DFT results

Calculations on Si on Sb's site at the Sb core of the 30° Shockley partial in GaSb (F-43m) (Burgers vector 1/6⟨112⟩, line along ⟨110⟩, glide plane (111), core structure: glide set, with its core atoms paired along the line, one defect per 17.3 Å of line) with DFT (r2SCAN) (remark: this method missed its lab check in Si; includes the potential of a charged line, which depends on the cell) yield a binding energy to the dislocation (positive if they attract, charge -1) of 0.22 eV. With dielectric-dependent r2SCAN hybrid on r2SCAN geometries, we obtain for B interstitial at a threading edge dislocation in silicon carbide (P63mc, hexagonal) (4H polytype, b = 1/3⟨11-20⟩, line direction [0001], slip plane (1-100), lowest-energy core found, defect spacing 10.1 Å along the line) (remark: the same calculation in r2SCAN missed its lab check in Si; may not be converged with the cell's size; a better reconstructed core would probably bind less) a binding energy to the dislocation (positive if they attract, Fermi level at mid-gap, charge 0 at the core and +1 in the bulk) of 9.09 eV. With dielectric-dependent r2SCAN hybrid on r2SCAN geometries, we obtain for substitutional Zn on the Al site at the As-core 90° Shockley partial in aluminum arsenide (F-43m, cubic) (Burgers vector 1/6⟨112⟩, line along ⟨110⟩, glide plane (111), core structure: glide set, with the double-period reconstruction, one defect per 16.1 Å of line) (remark: the same calculation in r2SCAN missed its lab check in Si; includes the potential of a charged line, which depends on the cell) a binding energy to the dislocation (positive if they attract, charge -1) of 0.69 eV. With HSE06 on r2SCAN geometries, we obtain for interstitial He at the 90° Shockley partial in Si (Fd-3m) (Burgers vector 1/6⟨112⟩, line along ⟨110⟩, glide plane (111), core structure: glide set, with the single-period reconstruction, one defect per 15.4 Å of line) (remark: the same calculation in r2SCAN missed its lab check; the clean core has a lower form, which was corrected for) a binding energy to the dislocation (positive if they attract, charge 0) of 0.38 eV. Calculations on a missing indium atom at the phosphorus-terminated core of the 30° Shockley partial in indium(III) phosphide (F-43m, cubic) (Burgers vector 1/6⟨112⟩, line along ⟨110⟩, glide plane (111), core structure: glide set, with its core atoms paired along the line, one defect per 16.7 Å of line) with DFT (r2SCAN) (remark: this method missed its lab check in Si; includes the potential of a charged line, which depends on the cell; a neighbour fills the vacancy at the core or in the bulk) yield a binding energy to the dislocation (positive if they attract, charge +1) of 0.91 eV and a binding energy to the dislocation (positive if they attract, charge -3) of 1.07 eV. With dielectric-dependent r2SCAN hybrid on r2SCAN geometries, we obtain for N_S substitutional defect at a 30° Shockley partial with S core in zinc sulphide (F-43m, cubic) (Burgers vector 1/6⟨112⟩, line along ⟨110⟩, glide plane (111), core structure: glide set, unreconstructed, one defect per 15.2 Å of line) (remark: the same calculation in r2SCAN missed its lab check in Si; only the best place tried, as it's hardly bound or is repelled; includes the potential of a charged line, which depends on the cell) a binding energy to the dislocation (positive if they attract, Fermi level at mid-gap, charge +1 at the core and -1 in the bulk) of -0.13 eV. With DFT (r2SCAN), we obtain for Sn_Ga substitutional defect in the Ga core of a 60° full dislocation in gallium(III) arsenide (F-43m, cubic) (Burgers vector 1/2⟨110⟩, line along ⟨110⟩, glide plane (111), core structure: glide set, with a 5/7 ring and a single period, one defect per 16.0 Å of line) (remark: this method missed its lab check in Si; includes the potential of a charged line, which depends on the cell) a binding energy to the dislocation (positive if they attract, Fermi level 0.16 eV above the valence band) of 0.11 eV and a binding energy to the dislocation (positive if they attract, Fermi level 0.72 eV above the valence band) of 0.88 eV. Calculations on S on N's site at the threading mixed (a+c) dislocation in AlN (P63mc) (Burgers vector 1/3⟨11-23⟩, line along [0001], glide plane (1-100), lowest core structure found, one defect per 10.0 Å of line) with HSE06 on r2SCAN geometries (remark: the same calculation in r2SCAN missed its lab check in Si; the core shifts or is rebuilt, so it depends on the defects' spacing; may not be converged with the cell's size) yield a binding energy to the dislocation (positive if they attract, Fermi level at mid-gap, charge 0 at the core and +1 in the bulk) of 2.32 eV and a binding energy to the dislocation (positive if they attract, charge +1) of 2.18 eV. Calculations on Ta-site Rh at an edge dislocation with b ∥ ⟨100⟩ in tantalum metal (Im-3m, cubic) (dislocation with b = ⟨100⟩ lying along ⟨011⟩ in the (011) slip plane, defect–image distance 9.3 Å along the line) with DFT (PBEsol) (remark: the same calculation in r2SCAN missed its lab check) yield a binding energy to the dislocation (positive if they attract) of 0.83 eV. With RPBE on PBEsol geometries, we obtain for copper replacing silver at the pure edge (1/2)⟨110⟩ dislocation in elemental silver (Fm-3m, cubic) (b = 1/2⟨110⟩, line direction ⟨112⟩, slip plane (111), defect spacing of 9.9 Å along the line) (remark: the same calculation in r2SCAN missed its lab check) a binding energy to the dislocation (positive if they attract) of 0.13 eV. With DFT (PBEsol), we obtain for Mo-site Bi at an edge dislocation with b ∥ ⟨100⟩ in molybdenum (Im-3m, cubic) (dislocation with b = ⟨100⟩ lying along ⟨011⟩ in the (011) slip plane, defect–image distance 8.9 Å along the line) (remark: the same calculation in r2SCAN missed its lab check in other metals) a binding energy to the dislocation (positive if they attract) of 2.39 eV. With HSE06 on r2SCAN geometries, we obtain for Te-site S at a perfect (undissociated) screw dislocation in zinc telluride (F-43m, cubic) (1/2⟨110⟩ Burgers vector, ⟨110⟩ line direction, most stable core configuration found, defect spacing 17.3 Å along the line) (remark: the same calculation in r2SCAN missed its lab check in Si) a binding energy to the dislocation (positive if they attract, charge 0) of 0.25 eV.